Computed values

We ran scalar-relativistic Hartree-Fock on an isolated pair of neutral Sr and Te atoms (lowest electronic state found, relative to the separate atoms) (remark: not checked against measurements) and found that its energy relative to the separated atoms at R = 0.3 Å is 11519.8 eV, its energy relative to the separated atoms at R = 0.35 Å is 7909.8 eV, its energy relative to the separated atoms at R = 0.4 Å is 5455.6 eV, its energy relative to the separated atoms at R = 0.45 Å is 3884.8 eV, its energy relative to the separated atoms at R = 0.5 Å is 2866.3 eV and its energy relative to the separated atoms at R = 0.6 Å is 1673.1 eV.
We ran scalar-relativistic LDA on an isolated system of one neutral rhodium atom and one neutral iodine atom (lowest-energy state found, with respect to the isolated atoms) (remark: not checked against measurements) and found that its energy relative to the separated atoms at R = 0.8 Å is 652.5 eV, its energy relative to the separated atoms at R = 0.9 Å is 410.3 eV, its energy relative to the separated atoms at R = 1 Å is 263.3 eV, its energy relative to the separated atoms at R = 1.1 Å is 168.6 eV, its energy relative to the separated atoms at R = 1.2 Å is 107.3 eV and its energy relative to the separated atoms at R = 1.3 Å is 68.02 eV.
When an isolated pair of neutral Ar and Re atoms (lowest electronic state found, relative to the separate atoms) is calculated with scalar-relativistic Hartree-Fock (remark: not checked against measurements; lacks spin-orbit coupling, which matters here), the energy relative to the separated atoms at R = 1 Å is 148.2 eV, the energy relative to the separated atoms at R = 1.1 Å is 98.40 eV, the energy relative to the separated atoms at R = 1.2 Å is 66.43 eV, the energy relative to the separated atoms at R = 1.3 Å is 45.68 eV, the energy relative to the separated atoms at R = 1.4 Å is 31.96 eV and the energy relative to the separated atoms at R = 1.5 Å is 22.71 eV.
When an isolated pair of neutral Ne and Br atoms (lowest electronic state found, relative to the separate atoms) is calculated with scalar-relativistic Hartree-Fock (remark: not checked against measurements), the energy relative to the separated atoms at R = 1 Å is 56.84 eV, the energy relative to the separated atoms at R = 1.1 Å is 37.04 eV, the energy relative to the separated atoms at R = 1.2 Å is 25.19 eV, the energy relative to the separated atoms at R = 1.3 Å is 17.73 eV, the energy relative to the separated atoms at R = 1.4 Å is 12.71 eV and the energy relative to the separated atoms at R = 1.5 Å is 9.152 eV.
We ran scalar-relativistic PBE0 on an isolated neutral Ar–Ar atom pair (lowest-energy state found, with respect to the isolated atoms) (remark: the same calculation in r2SCAN missed its lab check on noble gases' repulsion below 80 eV) and found that its energy relative to the separated atoms at R = 0.15 Å is 11297.2 eV, its energy relative to the separated atoms at R = 0.2 Å is 6493.4 eV, its energy relative to the separated atoms at R = 0.25 Å is 4145.0 eV, its energy relative to the separated atoms at R = 0.3 Å is 2859.0 eV, its energy relative to the separated atoms at R = 0.35 Å is 1975.1 eV and its energy relative to the separated atoms at R = 0.4 Å is 1404.1 eV.
When an isolated system of one neutral aluminum atom and one neutral argon atom (lowest-energy state found, with respect to the isolated atoms) is calculated with scalar-relativistic MP2 (remark: not checked against measurements), the energy relative to the separated atoms at R = 2.8 Å is 0.173 eV, the energy relative to the separated atoms at R = 3 Å is 0.075 eV and the energy relative to the separated atoms at R = 3.25 Å is 0.013 eV.
When an isolated system of one neutral silicon atom and one neutral palladium atom (lowest-energy state found, with respect to the isolated atoms) is calculated with scalar-relativistic LDA (remark: not checked against measurements), the energy relative to the separated atoms at R = 1.8 Å is -3.398 eV and the energy relative to the separated atoms at R = 2 Å is -4.448 eV.
We ran scalar-relativistic CCSD(T) on an isolated system of one neutral ruthenium atom and one neutral cesium atom (lowest-energy state found, with respect to the isolated atoms) (remark: not checked against measurements) and found that its energy relative to the separated atoms at R = 1.4 Å is 47.17 eV, its energy relative to the separated atoms at R = 1.5 Å is 30.03 eV, its energy relative to the separated atoms at R = 1.6 Å is 18.61 eV, its energy relative to the separated atoms at R = 1.8 Å is 6.306 eV, its energy relative to the separated atoms at R = 2 Å is 1.401 eV and its energy relative to the separated atoms at R = 2.2 Å is -0.291 eV.
When an isolated system of one neutral silicon atom and one neutral gold atom (lowest-energy state found, with respect to the isolated atoms) is calculated with scalar-relativistic PBE0 (remark: not checked against measurements), the energy relative to the separated atoms at R = 0.25 Å is 10291.4 eV, the energy relative to the separated atoms at R = 0.3 Å is 6590.9 eV, the energy relative to the separated atoms at R = 0.35 Å is 4436.0 eV, the energy relative to the separated atoms at R = 0.4 Å is 3090.3 eV, the energy relative to the separated atoms at R = 0.45 Å is 2197.8 eV and the energy relative to the separated atoms at R = 0.5 Å is 1591.0 eV.
When an isolated pair of neutral Cr and Hg atoms (lowest electronic state found, relative to the separate atoms) is calculated with scalar-relativistic PBE0 (remark: not checked against measurements), the energy relative to the separated atoms at R = 0.3 Å is 10596.1 eV, the energy relative to the separated atoms at R = 0.35 Å is 7050.6 eV, the energy relative to the separated atoms at R = 0.4 Å is 4801.9 eV, the energy relative to the separated atoms at R = 0.45 Å is 3380.3 eV, the energy relative to the separated atoms at R = 0.5 Å is 2449.3 eV and the energy relative to the separated atoms at R = 0.6 Å is 1345.4 eV.
When an isolated pair of neutral Cr and Re atoms (lowest electronic state found, relative to the separate atoms) is calculated with scalar-relativistic Hartree-Fock (remark: not checked against measurements), the energy relative to the separated atoms at R = 0.3 Å is 9960.2 eV, the energy relative to the separated atoms at R = 0.35 Å is 6632.8 eV, the energy relative to the separated atoms at R = 0.4 Å is 4509.2 eV, the energy relative to the separated atoms at R = 0.45 Å is 3142.9 eV, the energy relative to the separated atoms at R = 0.5 Å is 2252.7 eV and the energy relative to the separated atoms at R = 0.6 Å is 1226.2 eV.
We ran scalar-relativistic Hartree-Fock on an isolated system of one neutral silicon atom and one neutral molybdenum atom (lowest-energy state found, with respect to the isolated atoms) (remark: not checked against measurements) and found that its energy relative to the separated atoms at R = 1.8 Å is 3.578 eV, its energy relative to the separated atoms at R = 2 Å is 1.209 eV and its energy relative to the separated atoms at R = 2.2 Å is 0.119 eV.
When an isolated pair of neutral Li and Ti atoms (lowest electronic state found, relative to the separate atoms) is calculated with scalar-relativistic r2SCAN (remark: not checked against measurements), the energy relative to the separated atoms at R = 0.3 Å is 688.6 eV, the energy relative to the separated atoms at R = 0.35 Å is 474.6 eV, the energy relative to the separated atoms at R = 0.4 Å is 337.2 eV and the energy relative to the separated atoms at R = 0.45 Å is 247.2 eV.
We ran scalar-relativistic PBE0 on an isolated system of one neutral lithium atom and one neutral neon atom (lowest-energy state found, with respect to the isolated atoms) (remark: not checked against measurements) and found that its energy relative to the separated atoms at R = 0.05 Å is 6307.9 eV, its energy relative to the separated atoms at R = 0.07 Å is 4059.6 eV, its energy relative to the separated atoms at R = 0.1 Å is 2457.7 eV, its energy relative to the separated atoms at R = 0.125 Å is 1746.0 eV, its energy relative to the separated atoms at R = 0.15 Å is 1290.7 eV and its energy relative to the separated atoms at R = 0.2 Å is 761.1 eV.
We ran scalar-relativistic Hartree-Fock on an isolated system of one neutral sodium atom and one neutral argon atom (lowest-energy state found, with respect to the isolated atoms) (remark: not checked against measurements) and found that its energy relative to the separated atoms at R = 0.9 Å is 81.88 eV, its energy relative to the separated atoms at R = 1 Å is 58.82 eV, its energy relative to the separated atoms at R = 1.1 Å is 43.24 eV, its energy relative to the separated atoms at R = 1.2 Å is 31.56 eV, its energy relative to the separated atoms at R = 1.3 Å is 22.55 eV and its energy relative to the separated atoms at R = 1.4 Å is 15.81 eV.
When an isolated system of one neutral carbon atom and one neutral palladium atom (lowest-energy state found, with respect to the isolated atoms) is calculated with scalar-relativistic ωB97M-V (remark: not checked against measurements), the energy relative to the separated atoms at R = 0.15 Å is 9088.6 eV, the energy relative to the separated atoms at R = 0.2 Å is 5361.1 eV, the energy relative to the separated atoms at R = 0.25 Å is 3378.8 eV, the energy relative to the separated atoms at R = 0.3 Å is 2211.2 eV, the energy relative to the separated atoms at R = 0.35 Å is 1502.3 eV and the energy relative to the separated atoms at R = 0.4 Å is 1059.0 eV.
When an isolated system of one neutral potassium atom and one neutral copper atom (lowest-energy state found, with respect to the isolated atoms) is calculated with scalar-relativistic MP2 (remark: not checked against measurements), the energy relative to the separated atoms at R = 0.5 Å is 1051.1 eV, the energy relative to the separated atoms at R = 0.6 Å is 557.6 eV, the energy relative to the separated atoms at R = 0.7 Å is 307.4 eV, the energy relative to the separated atoms at R = 0.8 Å is 180.9 eV, the energy relative to the separated atoms at R = 0.9 Å is 112.4 eV and the energy relative to the separated atoms at R = 1 Å is 71.82 eV.
We ran scalar-relativistic PBE0 on an isolated system of one neutral palladium atom and one neutral lutetium atom (lowest-energy state found, with respect to the isolated atoms) (remark: not checked against measurements) and found that its energy relative to the separated atoms at R = 0.8 Å is 623.3 eV, its energy relative to the separated atoms at R = 0.9 Å is 365.7 eV, its energy relative to the separated atoms at R = 1 Å is 218.7 eV, its energy relative to the separated atoms at R = 1.1 Å is 133.1 eV, its energy relative to the separated atoms at R = 1.2 Å is 81.75 eV and its energy relative to the separated atoms at R = 1.3 Å is 50.04 eV.
When an isolated system of one neutral molybdenum atom and one neutral tin atom (lowest-energy state found, with respect to the isolated atoms) is calculated with scalar-relativistic r2SCAN (remark: not checked against measurements), the energy relative to the separated atoms at R = 0.8 Å is 596.5 eV, the energy relative to the separated atoms at R = 0.9 Å is 368.0 eV, the energy relative to the separated atoms at R = 1 Å is 237.2 eV, the energy relative to the separated atoms at R = 1.1 Å is 157.1 eV, the energy relative to the separated atoms at R = 1.2 Å is 105.3 eV and the energy relative to the separated atoms at R = 1.3 Å is 70.97 eV.
We ran scalar-relativistic LDA on an isolated pair of neutral Si and In atoms (lowest electronic state found, relative to the separate atoms) (remark: not checked against measurements) and found that its energy relative to the separated atoms at R = 1.2 Å is 43.92 eV, its energy relative to the separated atoms at R = 1.3 Å is 28.77 eV, its energy relative to the separated atoms at R = 1.4 Å is 18.74 eV, its energy relative to the separated atoms at R = 1.5 Å is 11.91 eV, its energy relative to the separated atoms at R = 1.6 Å is 7.177 eV and its energy relative to the separated atoms at R = 1.8 Å is 1.635 eV.
When an isolated system of one neutral beryllium atom and one neutral boron atom (lowest-energy state found, with respect to the isolated atoms) is calculated with scalar-relativistic PBE0 (remark: not checked against measurements), the energy relative to the separated atoms at R = 1.2 Å is 3.453 eV, the energy relative to the separated atoms at R = 1.3 Å is 1.390 eV, the energy relative to the separated atoms at R = 1.4 Å is 0.104 eV and the energy relative to the separated atoms at R = 1.5 Å is -0.631 eV.
When an isolated system of one neutral silicon atom and one neutral platinum atom (lowest-energy state found, with respect to the isolated atoms) is calculated with scalar-relativistic ωB97M-V (remark: not checked against measurements), the energy relative to the separated atoms at R = 0.25 Å is 10163.9 eV, the energy relative to the separated atoms at R = 0.3 Å is 6501.8 eV, the energy relative to the separated atoms at R = 0.35 Å is 4370.5 eV, the energy relative to the separated atoms at R = 0.4 Å is 3042.4 eV, the energy relative to the separated atoms at R = 0.45 Å is 2161.8 eV and the energy relative to the separated atoms at R = 0.5 Å is 1562.1 eV.
We ran scalar-relativistic PBE0 on an isolated system of one neutral carbon atom and one neutral cobalt atom (lowest-energy state found, with respect to the isolated atoms) (remark: not checked against measurements) and found that its energy relative to the separated atoms at R = 0.35 Å is 918.2 eV, its energy relative to the separated atoms at R = 0.4 Å is 656.5 eV, its energy relative to the separated atoms at R = 0.45 Å is 475.4 eV, its energy relative to the separated atoms at R = 0.5 Å is 344.3 eV, its energy relative to the separated atoms at R = 0.6 Å is 178.0 eV and its energy relative to the separated atoms at R = 0.7 Å is 91.50 eV.
We ran scalar-relativistic Hartree-Fock on an isolated system of one neutral hydrogen atom and one neutral rubidium atom (lowest-energy state found, with respect to the isolated atoms) (remark: not checked against measurements) and found that its energy relative to the separated atoms at R = 0.6 Å is 64.41 eV, its energy relative to the separated atoms at R = 0.7 Å is 40.78 eV, its energy relative to the separated atoms at R = 0.8 Å is 26.73 eV, its energy relative to the separated atoms at R = 0.9 Å is 18.32 eV, its energy relative to the separated atoms at R = 1 Å is 13.13 eV and its energy relative to the separated atoms at R = 1.1 Å is 9.694 eV.
When an isolated system of one neutral hafnium atom and one neutral iridium atom (lowest-energy state found, with respect to the isolated atoms) is calculated with scalar-relativistic LDA (remark: not checked against measurements; lacks spin-orbit coupling, which matters here), the energy relative to the separated atoms at R = 1.8 Å is -5.558 eV and the energy relative to the separated atoms at R = 2 Å is -8.273 eV.
When an isolated system of one neutral phosphorus atom and one neutral indium atom (lowest-energy state found, with respect to the isolated atoms) is calculated with scalar-relativistic r2SCAN (remark: not checked against measurements), the energy relative to the separated atoms at R = 0.6 Å is 795.5 eV, the energy relative to the separated atoms at R = 0.7 Å is 487.2 eV, the energy relative to the separated atoms at R = 0.8 Å is 293.1 eV, the energy relative to the separated atoms at R = 0.9 Å is 178.2 eV, the energy relative to the separated atoms at R = 1 Å is 111.4 eV and the energy relative to the separated atoms at R = 1.1 Å is 71.52 eV.
When an isolated pair of neutral O and Cd atoms (lowest electronic state found, relative to the separate atoms) is calculated with scalar-relativistic LDA (remark: not checked against measurements), the energy relative to the separated atoms at R = 0.2 Å is 7247.5 eV, the energy relative to the separated atoms at R = 0.25 Å is 4484.9 eV, the energy relative to the separated atoms at R = 0.3 Å is 2925.6 eV, the energy relative to the separated atoms at R = 0.35 Å is 2008.6 eV, the energy relative to the separated atoms at R = 0.4 Å is 1438.8 eV and the energy relative to the separated atoms at R = 0.45 Å is 1053.6 eV.
We ran scalar-relativistic CCSD(T) on an isolated system of one neutral copper atom and one neutral niobium atom (lowest-energy state found, with respect to the isolated atoms) (remark: not checked against measurements) and found that its energy relative to the separated atoms at R = 0.3 Å is 7680.9 eV, its energy relative to the separated atoms at R = 0.35 Å is 5155.0 eV, its energy relative to the separated atoms at R = 0.4 Å is 3587.8 eV, its energy relative to the separated atoms at R = 0.45 Å is 2551.9 eV, its energy relative to the separated atoms at R = 0.5 Å is 1868.5 eV and its energy relative to the separated atoms at R = 0.6 Å is 1027.6 eV.
When an isolated system of one neutral silicon atom and one neutral selenium atom (lowest-energy state found, with respect to the isolated atoms) is calculated with scalar-relativistic r2SCAN (remark: not checked against measurements), the energy relative to the separated atoms at R = 0.5 Å is 967.6 eV, the energy relative to the separated atoms at R = 0.6 Å is 550.2 eV, the energy relative to the separated atoms at R = 0.7 Å is 316.9 eV, the energy relative to the separated atoms at R = 0.8 Å is 192.8 eV, the energy relative to the separated atoms at R = 0.9 Å is 123.4 eV and the energy relative to the separated atoms at R = 1 Å is 81.25 eV.
When an isolated system of one neutral carbon atom and one neutral iodine atom (lowest-energy state found, with respect to the isolated atoms) is calculated with scalar-relativistic CCSD(T) (remark: not checked against measurements), the energy relative to the separated atoms at R = 1.1 Å is 41.64 eV, the energy relative to the separated atoms at R = 1.2 Å is 25.19 eV, the energy relative to the separated atoms at R = 1.3 Å is 14.36 eV, the energy relative to the separated atoms at R = 1.4 Å is 7.382 eV, the energy relative to the separated atoms at R = 1.5 Å is 2.976 eV and the energy relative to the separated atoms at R = 1.6 Å is 0.264 eV.
When an isolated system of one neutral sulfur atom and one neutral tantalum atom (lowest-energy state found, with respect to the isolated atoms) is calculated with scalar-relativistic Hartree-Fock (remark: not checked against measurements), the energy relative to the separated atoms at R = 0.25 Å is 10791.0 eV, the energy relative to the separated atoms at R = 0.3 Å is 6866.7 eV, the energy relative to the separated atoms at R = 0.35 Å is 4590.8 eV, the energy relative to the separated atoms at R = 0.4 Å is 3185.0 eV, the energy relative to the separated atoms at R = 0.45 Å is 2252.7 eV and the energy relative to the separated atoms at R = 0.5 Å is 1614.4 eV.
We ran scalar-relativistic LDA on an isolated system of one neutral silver atom and one neutral lead atom (lowest-energy state found, with respect to the isolated atoms) (remark: not checked against measurements) and found that its energy relative to the separated atoms at R = 0.4 Å is 8472.4 eV, its energy relative to the separated atoms at R = 0.45 Å is 5921.1 eV, its energy relative to the separated atoms at R = 0.5 Å is 4279.7 eV, its energy relative to the separated atoms at R = 0.6 Å is 2399.0 eV, its energy relative to the separated atoms at R = 0.7 Å is 1388.2 eV and its energy relative to the separated atoms at R = 0.8 Å is 824.1 eV.